Computed values

MgP$_4$O$_8$ (P-1)
functional: DFT (r2SCAN)
remark: doubtful
hole effective mass m$_h$* harmonically averaged over directions: 1.845 mₑ

Mg6SSeTe4 (P3m1)
functional: PBEsol+D3
hole effective mass m$_h$* harmonically averaged over directions: 0.550 mₑ

YScTl$_2$Se$_4$ (P2/m)
functional: DFT (r2SCAN)
hole effective mass m$_h$* harmonically averaged over directions: 0.267 mₑ
modulus of rigidity (Hill average): 26.61 GPa
VRH Young's modulus: 66.80 GPa
VRH Poisson's ratio: 0.255
longitudinal sound speed in the polycrystalline material: 3.546 km s⁻¹

Cd$_5$HgS$_3$Se$_3$ (P3m1)
functional: DFT (r2SCAN)
hole effective mass m$_h$* harmonically averaged over directions: 0.268 mₑ

BeZnSe$_2$ (Cm), +1.6% [010] uniaxial strain, lateral dimensions fixed
functional: DFT (r2SCAN)
hole effective mass m$_h$* harmonically averaged over directions: 0.386 mₑ
energy relative to the unstrained structure: 1.900 meV atom⁻¹
uniaxial tensile stress (negative in compression): 2.026 GPa

C$_{20}$H$_{13}$Br$_2$Sb (P-1)
functional: DFT (LDA)
remark: doubtful
hole effective mass m$_h$* harmonically averaged over directions: 8.269 mₑ

beta-acetonitrile (C$_2$H$_3$N), pressurized to 1 GPa
functional: rVV10
hole effective mass m$_h$* harmonically averaged over directions: 1.583 mₑ

Mg$_2$CdCl$_6$ (C2/m)
functional: DFT (LDA)
hole effective mass m$_h$* harmonically averaged over directions: 2.497 mₑ

PbHgSn$_2$SeS$_3$ (Cm)
functional: MGGAC
remark: doubtful: the gap is so narrow that the bands may be inverted
hole effective mass m$_h$* harmonically averaged over directions: 0.359 mₑ

orthorhombic perovskite BaTiO$_3$, [001]–[010] shear strain: +3.6%
functional: GLLB-SC
remark: doubtful
hole effective mass m$_h$* harmonically averaged over directions: 1.512 mₑ

In$_2$Ga$_4$SeS$_5$ (Cm), [010]–[100] shear strain: +5.4%
functional: PBEsol+D3(BJ)
hole effective mass m$_h$* harmonically averaged over directions: 0.318 mₑ

pseudobrookite MgTi$_2$O$_5$, (010) plane strained biaxially by +1.6%, remaining dimensions unchanged
functional: GFN1-xTB (tight binding)
hole effective mass m$_h$* harmonically averaged over directions: 0.775 mₑ
energy relative to the unstrained structure: 4.369 meV atom⁻¹
average in-plane stress (tensile positive): 4.232 GPa

YSc$_4$GaN$_6$ (P2/m), +4.5% axial strain in the [100] direction
functional: DFT (PBEsol)
remark: doubtful: the gap is so narrow that the bands may be inverted
hole effective mass m$_h$* harmonically averaged over directions: 0.320 mₑ

C$_{10}$H$_{10}$Cl$_2$ZnN$_6$O$_2$ (P-1), keeping the C$_{10}$H$_{10}$Cl$_2$HgN$_6$O$_2$ lattice
functional: rVV10
remark: doubtful
hole effective mass m$_h$* harmonically averaged over directions: 4.019 mₑ

Ca$_2$AsI (P3m1)
functional: r2SCAN+SOC
remark: doubtful
hole effective mass m$_h$* harmonically averaged over directions: 1.057 mₑ

Hf$_4$ZrSSe$_9$ (P3m1)
functional: vdW-DF3-opt1
remark: doubtful: the gap is so narrow that the bands may be inverted
hole effective mass m$_h$* harmonically averaged over directions: 0.257 mₑ